Calculated properties

CrMoW₂N₄ (P3̄m1, #164) (uniaxial strain ∥ [112̄0]: -0.75%) was studied in r²SCAN (remark: doubtful), where its DOS near EF (about ±0.2 eV) equals 0.419 states/eV per atom. Ta2NbN3 (P-62m) (+4.5% shear strain between [1-100] and [11-20]) was studied in WC, where its DOS near EF (about ±0.2 eV) equals 0.131 states/eV per atom. Within PBEsol, MoTi (Pm3̄m, #221) (cell parameters taken from WMo) is found to have a DOS near EF (about ±0.2 eV) of 1.722 states/eV per atom and an avg. Fermi velocity vF of 4.202 10⁵ m/s. hcp zinc metal (P6₃/mmc, #194) was studied in PBEsol, where its DOS near EF (about ±0.2 eV) equals 0.181 states/eV per atom, its avg. Fermi velocity vF equals 14.32 10⁵ m/s, its polarization-averaged intraband plasma energy equals 9.214 eV, its bare in-plane plasma frequency ωp,ab equals 8.444 eV, its c-axis Drude plasma frequency equals 10.59 eV and its orientationally averaged ρλ figure of merit equals 9.190 10⁻¹⁶ Ω m². When Zn (P63/mmc) is measured, the plasma energy is 10 eV. TiCoPSb (P3m1, #156) (at a pressure of 2 GPa) was studied in PBEsol, where its DOS near EF (about ±0.2 eV) equals 0.836 states/eV per atom and its avg. Fermi velocity vF equals 2.656 10⁵ m/s. Within LAK, Hg₂Th (P6₃/mmc, #194) ((101̄0)-plane biaxial strain: -1.2%) is found to have a DOS near EF (about ±0.2 eV) of 0.276 states/eV per atom. Within rev-vdW-DF2, CuSnO₂ (P4/nmm, #129) is found to have a DOS near EF (about ±0.2 eV) of 0.376 states/eV per atom. Within PBE, ZrSiCSn (P3m1, #156) (remark: doubtful: the cell's symmetry or starting geometry may have kept it from a lower structure) is found to have a DOS near EF (about ±0.2 eV) of 0.543 states/eV per atom. Al₂Ga (P3̄m1, #164) was studied in PBEsol, where its DOS near EF (about ±0.2 eV) equals 0.384 states/eV per atom and its avg. Fermi velocity vF equals 13.64 10⁵ m/s. Ga₆Cr₂Ti (C222, #21) (cell parameters taken from TiCr₂Si₆) was studied in WC, where its DOS near EF (about ±0.2 eV) equals 0.719 states/eV per atom. CoMn₃ (P4/mmm, #123) ((001)-plane biaxial strain: +1%) was studied in PBE (remark: doubtful), where its DOS near EF (about ±0.2 eV) equals 0.918 states/eV per atom, its avg. Fermi velocity vF equals 2.187 10⁵ m/s, its spin polarization around the Fermi energy equals 66.66 %, its largest local spin magnetic moment μ_spin equals 2.822 Bohr magnetons, its energy difference ΔE with respect to the unstrained lattice equals 1.702 meV/atom and its mean in-plane stress σ∥ (positive = tensile) equals 2.571 GPa. Within LDA, PdLi₂H₂ (I4/mmm, #139) is found to have a DOS near EF (about ±0.2 eV) of 0.093 states/eV per atom. Within WC, NbTaC (P2/m, #10) is found to have a DOS near EF (about ±0.2 eV) of 0.312 states/eV per atom. Within PBEsol, CdSc (Pm3̄m, #221) (cell parameters taken from ScAg) is found to have a DOS near EF (about ±0.2 eV) of 1.071 states/eV per atom, an avg. Fermi velocity vF of 3.221 10⁵ m/s, a VRH shear modulus G of 43.57 GPa, a Young's modulus (Voigt–Reuss–Hill average) of 115.7 GPa, an elastic tensor component C11 of 134.3 GPa and an elastic tensor component C12 of 101.1 GPa. Within vdW-DF-cx, Ge₃C (P4̄m2, #115) (remark: doubtful) is found to have a DOS near EF (about ±0.2 eV) of 0.090 states/eV per atom. Within r2SCAN+SOC, Ir₄TiZr (F4̄3m, #216) is found to have a DOS near EF (about ±0.2 eV) of 1.029 states/eV per atom. Ti₃Hf (P4/mmm, #123) (under +2.25% shear between [110] and [001]) was studied in PBE, where its DOS near EF (about ±0.2 eV) equals 1.790 states/eV per atom, its energy difference ΔE with respect to the unstrained lattice equals 1.768 meV/atom and its shear stress τ equals 1.322 GPa. Hf₂Ba₂SiCl₅ (Immm, #71) was studied in vdW-DF2 (remark: doubtful: it relaxed to a cell whose proportions differ from the given one's by over 8%), where its DOS near EF (about ±0.2 eV) equals 0.306 states/eV per atom. RhLaGe₃ (I4mm, #107) ((110)-plane biaxial strain: -2.4%) was studied in r²SCAN, where its DOS near EF (about ±0.2 eV) equals 0.331 states/eV per atom, its energy difference ΔE with respect to the unstrained lattice equals 13.63 meV/atom and its mean in-plane stress σ∥ (positive = tensile) equals -4.638 GPa. gallium monophosphide (GaP) (P6̄m2, #187) was studied in MS2, where its DOS near EF (about ±0.2 eV) equals 0.344 states/eV per atom and its total-energy difference E − E_R3̄m equals 421.6 meV/atom. Within PBE+SOC, MoVC₂ (P4/mmm, #123) is found to have a DOS near EF (about ±0.2 eV) of 0.576 states/eV per atom and an avg. Fermi velocity vF of 5.195 10⁵ m/s. Within PBE, Ge₅C₃ (P3m1, #156) is found to have a DOS near EF (about ±0.2 eV) of 0.294 states/eV per atom. Within PBE, TaSi₂CGe₂ (P3m1, #156) is found to have a DOS near EF (about ±0.2 eV) of 0.342 states/eV per atom. Within PBEsol, PbNaAs (P4/nmm, #129) is found to have a DOS near EF (about ±0.2 eV) of 0.343 states/eV per atom. A sheet of HfTaSe2Te2 (+2% uniaxial strain along a shortest lattice vector) was studied in PBEsol, where its DOS near EF (about ±0.2 eV) equals 0.466 states/eV per atom, its energy difference ΔE with respect to the unstrained lattice equals 3.119 meV/atom and its 2D uniaxial stress σ (positive in tension) equals 1.288 N/m. Al₃CuNiRu (P3m1, #156) was studied in PBEsol, where its DOS near EF (about ±0.2 eV) equals 0.509 states/eV per atom, its polarization-averaged intraband plasma energy equals 5.341 eV, its bare in-plane plasma frequency ωp,ab equals 5.338 eV, its c-axis Drude plasma frequency equals 5.347 eV, its orientationally averaged ρλ figure of merit equals 9.507 10⁻¹⁶ Ω m² and its ρλ figure of merit for basal-plane transport equals 9.427 10⁻¹⁶ Ω m². InCuAuCo (F4̄3m, #216) ((110)-plane biaxial strain: -2.4%) was studied in LDA, where its DOS near EF (about ±0.2 eV) equals 0.659 states/eV per atom, its avg. Fermi velocity vF equals 4.629 10⁵ m/s, its spin polarization around the Fermi energy equals -14.50 %, its largest local spin magnetic moment μ_spin equals 0.309 Bohr magnetons and its energy difference ΔE with respect to the unstrained lattice equals 16.77 meV/atom. C15 Rh₂Lu (Fd3̄m, #227) was studied in LDA, where its DOS near EF (about ±0.2 eV) equals 0.583 states/eV per atom. GaIn₃Se₄ (Cmmm, #65) (uniaxial strain ∥ [001]: +1.5%) was studied in r²SCAN, where its DOS near EF (about ±0.2 eV) equals 0.362 states/eV per atom, its energy difference ΔE with respect to the unstrained lattice equals 0.940 meV/atom and its uniaxial stress (+ tensile, − compressive) equals 0.696 GPa. Within PBEsol, Heusler AlRu₂Ti is found to have a DOS near EF (about ±0.2 eV) of 0.878 states/eV per atom, an avg. Fermi velocity vF of 3.383 10⁵ m/s, a VRH shear modulus G of 100.5 GPa, a Young's modulus (Voigt–Reuss–Hill average) of 263.0 GPa, an elastic tensor component C11 of 359.6 GPa and an elastic tensor component C12 of 163.0 GPa. Within r²SCAN, NaLaHfNbO6 (F-43m) is found to have a DOS near EF (about ±0.2 eV) of 0.263 states/eV per atom. MoNbTaP₃ (P3m1, #156) ((0001)-plane biaxial strain: +1%) was studied in PBE, where its DOS near EF (about ±0.2 eV) equals 0.371 states/eV per atom.